Calculated properties

| Formula | System | Functional | Remark | Electron barrier from the Fermi level to the oxide's CBM [eV] |
|---|---|---|---|---|
| symmetric TiN(001)/a-Al₂O₃/TiN(001) capacitor structure | interface #1 | r²SCAN | one small model of the interface; the same calculation in HSE06 failed its lab check | 0.31 |
| stack of monoclinic HfO2(010) between W(110) electrodes | interface #2 | LAK | one small model of the interface; the same calculation in HSE06 failed its lab check | 1.60 |